Crystal, Symmetry, System, Functional, Remark, Result
UFeGe, P21/m, "Si substituting for Ge (3-fold site), 1 in 8", LDA, -, density of states within about 0.4 eV of the Fermi energy 1.537 states/eV per atom; degree of spin polarisation around EF 21.32 %; net spin magnetic moment per cell 4.662 Bohr magnetons; largest local spin magnetic moment μ_spin 0.995 Bohr magnetons
La8AgGa2, P-1, "neutral Ga interstitial, 33-atom cell", OFR2, "doubtful: the average over energy may be far from the value at the Fermi level itself, and can even change the other way", density of states within about 0.4 eV of the Fermi energy 1.052 states/eV per atom
Zr5Ti3N8, Cmm2, -, HSE, -, density of states within about 0.4 eV of the Fermi energy 0.315 states/eV per atom
trigonal Pt7Cu2, "P-31m, no. 162", "neutral B_i, 27 atoms/cell", OFR2, -, density of states within about 0.4 eV of the Fermi energy 0.942 states/eV per atom